Calculated properties

Q: What does r2SCAN meta-GGA give for BiAuPtPd (space group F-43m)?
A: The states at Fermi level with spin-orbit coupling is 0.53 per eV per atom.

Q: What does r2SCAN meta-GGA give for La5AlSn2 (space group I4/mcm)?
A: The states at Fermi level with spin-orbit coupling is 0.74 per eV per atom.

Task: estimate the r2SCAN meta-GGA result for Sr3AgAu2 (space group Cmmm).
Answer: states at Fermi level with spin-orbit coupling 0.69 per eV per atom

Task: estimate the r2SCAN+rVV10 result for Bi<sub>2</sub>Ga<sub>2</sub>In<sub>5</sub> (space group Cmce).
Answer: states at Fermi level with spin-orbit coupling 0.46 per eV per atom

Q: What does r2SCAN meta-GGA give for Sr2MgZn3Sn4 (space group P-4m2)?
A: The states at Fermi level with spin-orbit coupling is 0.21 per eV per atom.

Task: estimate the r2SCAN meta-GGA result for Zn<sub>3</sub>AuNi<sub>2</sub>ZrHf<sub>2</sub> (space group Amm2).
Answer: states at Fermi level with spin-orbit coupling 0.57 per eV per atom

Q: What does r2SCAN meta-GGA give for ScZrIr2Ga4 (space group Amm2)?
A: The states at Fermi level with spin-orbit coupling is 0.54 per eV per atom.

Task: estimate the r2SCAN+rVV10 result for PtCa<sub>6</sub>P<sub>2</sub> (space group P-62m).
Answer: states at Fermi level with spin-orbit coupling 0.50 per eV per atom and cohesive energy with spin-orbit coupling 3.84 eV/atom

Q: What does r2SCAN meta-GGA give for Pd<sub>12</sub>Mn<sub>3</sub>Hf (space group P4/mmm)?
A: The states at Fermi level with spin-orbit coupling is 0.64 per eV per atom.

Task: estimate the r2SCAN meta-GGA result for SnTaTi<sub>6</sub> (space group Amm2).
Answer: states at Fermi level with spin-orbit coupling 1.06 per eV per atom

Task: estimate the r2SCAN meta-GGA result for CuPt<sub>5</sub>Ti<sub>6</sub> (space group C2/m).
Answer: states at Fermi level with spin-orbit coupling 0.66 per eV per atom and cohesive energy with spin-orbit coupling 5.63 eV/atom

Task: estimate the r2SCAN+rVV10 result for Pu<sub>2</sub>PaCs<sub>3</sub>Se<sub>6</sub> (space group C2/m).
Answer: states at Fermi level with spin-orbit coupling 0.92 per eV per atom

Task: estimate the r2SCAN meta-GGA result for AlPt<sub>6</sub>Ba<sub>2</sub>As (space group R-3m).
Answer: states at Fermi level with spin-orbit coupling 0.42 per eV per atom

Task: estimate the r2SCAN meta-GGA result for UW4C4 (space group P4/m, no. 83).
Answer: states at Fermi level with spin-orbit coupling 0.52 per eV per atom

Q: What does r2SCAN meta-GGA give for TaWSi4 (space group C2/m)?
A: The states at Fermi level with spin-orbit coupling is 0.23 per eV per atom and the cohesive energy with spin-orbit coupling is 5.95 eV/atom.

Q: What does r2SCAN meta-GGA give for Zn<sub>2</sub>Au<sub>5</sub>Ca<sub>4</sub> (space group P2/m)?
A: The states at Fermi level with spin-orbit coupling is 0.39 per eV per atom.

Q: What does r2SCAN meta-GGA give for Y2PdSn2 (space group C2/m)?
A: The states at Fermi level with spin-orbit coupling is 0.54 per eV per atom.

Q: What does r2SCAN meta-GGA give for SnAg<sub>5</sub> (space group C2)?
A: The states at Fermi level with spin-orbit coupling is 0.29 per eV per atom.

Task: estimate the r2SCAN+rVV10 result for KAmSe2 (space group R-3m).
Answer: states at Fermi level with spin-orbit coupling 0.66 per eV per atom

Task: estimate the r2SCAN meta-GGA result for SnRu<sub>2</sub>Y<sub>2</sub> (space group Immm).
Answer: states at Fermi level with spin-orbit coupling 0.67 per eV per atom

Q: What does r2SCAN meta-GGA give for Pt<sub>5</sub>Pd<sub>5</sub>Zr<sub>2</sub> (space group C2/m)?
A: The states at Fermi level with spin-orbit coupling is 0.61 per eV per atom.

Task: estimate the r2SCAN meta-GGA result for GaAuPt (space group Imm2).
Answer: states at Fermi level with spin-orbit coupling 0.34 per eV per atom

Q: What does r2SCAN+U+rVV10 give for Mn<sub>2</sub>Fr<sub>3</sub>Cl<sub>8</sub> (space group C2/m)?
A: The states at Fermi level with spin-orbit coupling is 0.46 per eV per atom.

Q: What does r2SCAN meta-GGA give for Mg6GaSn5 (space group P2/m)?
A: The states at Fermi level with spin-orbit coupling is 0.37 per eV per atom.

Task: estimate the r2SCAN meta-GGA result for Ni7Si2Sb (space group I4/mmm).
Answer: states at Fermi level with spin-orbit coupling 0.48 per eV per atom

Task: estimate the r2SCAN meta-GGA result for Bi<sub>2</sub>Pd<sub>9</sub>V (space group P4/mmm).
Answer: states at Fermi level with spin-orbit coupling 0.65 per eV per atom

Q: What does r2SCAN meta-GGA give for ZnFeHf<sub>4</sub> (space group P4/mcc)?
A: The states at Fermi level with spin-orbit coupling is 0.94 per eV per atom and the cohesive energy with spin-orbit coupling is 5.12 eV/atom.

Q: What does r2SCAN+rVV10 give for Ta4MoSe10 (space group R3m)?
A: The states at Fermi level with spin-orbit coupling is 0.43 per eV per atom.

Q: What does r2SCAN meta-GGA give for Au<sub>2</sub>Mg<sub>3</sub> (space group P-3m1)?
A: The states at Fermi level with spin-orbit coupling is 0.43 per eV per atom.

Task: estimate the r2SCAN meta-GGA result for IrLa<sub>2</sub>SrBa (space group P4/mmm).
Answer: states at Fermi level with spin-orbit coupling 0.82 per eV per atom

Q: What does r2SCAN meta-GGA give for Pd8AuGe2 (space group Immm)?
A: The states at Fermi level with spin-orbit coupling is 0.41 per eV per atom.

Task: estimate the r2SCAN+U+rVV10 result for CuRb<sub>4</sub>Sb<sub>2</sub>Cl<sub>12</sub> (space group C2/m).
Answer: states at Fermi level with spin-orbit coupling 0.11 per eV per atom